Computed values

chromatite (calcium chromate(VI)) / r2SCAN / shear modulus of elasticity: 31 GPa / Young's modulus (Y): 82 GPa
ZnIr2Sr2 (Immm) / r2SCAN / shear modulus of elasticity: 34 GPa / Young's modulus (Y): 89 GPa
spinel zinc rhodate / r2SCAN / shear modulus of elasticity: 63 GPa / Young's modulus (Y): 171 GPa
Sc4SbS2 (Cmcm) / r2SCAN / shear modulus of elasticity: 48 GPa / Young's modulus (Y): 122 GPa
YbAu2 (I4/mmm) / r2SCAN / shear modulus of elasticity: 31 GPa / Young's modulus (Y): 83 GPa
CrLiPO4 (P21/m) / r²SCAN+U / shear modulus of elasticity: 46 GPa / Young's modulus (Y): 117 GPa
P8Te3 (R-3m) / r²SCAN+D4 / shear modulus of elasticity: 13 GPa / Young's modulus (Y): 35 GPa
SmPd2Pt3 (P6/mmm) / r2SCAN / shear modulus of elasticity: 72 GPa / Young's modulus (Y): 190 GPa
NiY2Ge (P21/m) / r2SCAN / shear modulus of elasticity: 45 GPa / Young's modulus (Y): 113 GPa
In4Zr3Li (I4/mmm) / PBEsol / shear modulus of elasticity: 49 GPa / Young's modulus (Y): 125 GPa
Ge3As2P (C2/m) / r2SCAN / shear modulus of elasticity: 19 GPa / Young's modulus (Y): 45 GPa
ScBiTeO6 (P-31c) / r²SCAN+rVV10 / shear modulus of elasticity: 65 GPa / Young's modulus (Y): 169 GPa
Ba5Mg4Ag4 (I4/m) / r2SCAN / shear modulus of elasticity: 10 GPa / Young's modulus (Y): 26 GPa
Mo2ScZn3O8 (P-1) / r²SCAN+U / shear modulus of elasticity: 57 GPa / Young's modulus (Y): 154 GPa
lithium nickel vanadate (LiNiVO4) (Imma) / r²SCAN+U / shear modulus of elasticity: 72 GPa / Young's modulus (Y): 183 GPa
Bi3LuO6 (R-3) / r2SCAN / shear modulus of elasticity: 33 GPa / Young's modulus (Y): 84 GPa
V3C (Cmcm) / r2SCAN / shear modulus of elasticity: 145 GPa / Young's modulus (Y): 366 GPa
Al2CuTi (P4/mmm) / r2SCAN / shear modulus of elasticity: 83 GPa / Young's modulus (Y): 205 GPa
Cd(C5H3O2N2)(N3) (P21/c) / r²SCAN+D4 / shear modulus of elasticity: 4 GPa / Young's modulus (Y): 12 GPa
MgAg2GeTe4 (I-4) / r²SCAN+rVV10 / shear modulus of elasticity: 13 GPa / Young's modulus (Y): 36 GPa
In5NaS8 (F-43m) / r²SCAN+rVV10 / shear modulus of elasticity: 17 GPa / Young's modulus (Y): 47 GPa
B20-type manganese monogermanide / r2SCAN / shear modulus of elasticity: 57 GPa / Young's modulus (Y): 138 GPa
LiPN2 (I-42d) / r2SCAN / shear modulus of elasticity: 107 GPa / Young's modulus (Y): 258 GPa
Cu2NiGeO5 (C2/m) / r²SCAN+U / shear modulus of elasticity: 49 GPa / Young's modulus (Y): 129 GPa